DFT results

Within DFT-r2SCAN, antimony replacing silicon (9-fold site) in NbMoSi [P31m] (1-in-9 replacement) is found to have an average DOS within approximately ±0.4 eV of the Fermi level of 0.372 states/eV per atom. Pb substituting for In (site 1 of 2) in Sc12In3Sn [P4/mmm] (1 in 6) was studied in SCAN+rVV10 (remark: doubtful: the average over energy may be far from the value at the Fermi level itself, and can even change the other way), where its average DOS within approximately ±0.4 eV of the Fermi level equals 1.489 states/eV per atom. Within DFT-r2SCAN, a neutral platinum-on-copper antisite in PtCuAl₂ [Fm3̄m] (supercell size: 32 atoms) is found to have an average DOS within approximately ±0.4 eV of the Fermi level of 0.214 states/eV per atom. Gallium replacing iron (site 3 of 5) in Fe₅Co₃Pt₈ [Pm] (1-in-10 replacement) was studied in DFT-HSE06, where its average DOS within approximately ±0.4 eV of the Fermi level equals 0.257 states/eV per atom, its spin polarization P close to the Fermi level equals -29.86 %, its net spin magnetic moment per cell equals 50.64 Bohr magnetons and its max. atomic spin moment ms equals 3.671 Bohr magnetons. Within DFT-HSE06, a neutral Si vacancy in Ta5Si3N [P63/mcm] (36-atom cell) is found to have an average DOS within approximately ±0.4 eV of the Fermi level of 0.328 states/eV per atom. Within DFT-PBEsol, Sr₂FeO₃ [Immm] is found to have an average DOS within approximately ±0.4 eV of the Fermi level of 0.458 states/eV per atom, a spin polarization P close to the Fermi level of -77.44 % and a max. atomic spin moment ms of 2.584 Bohr magnetons. When Sr2FeO3 (phase not stated) is measured, the ordered moment is 3.1 μB (for Fe). A neutral sulfur-site vacancy in Sc₄PS₄ [I4/m] (supercell size: 36 atoms) was studied in DFT-PBEsol, where its average DOS within approximately ±0.4 eV of the Fermi level equals 0.342 states/eV per atom. Within vdW-DF-C09, W₂RuNi [P4/mmm] is found to have an average DOS within approximately ±0.4 eV of the Fermi level of 0.611 states/eV per atom.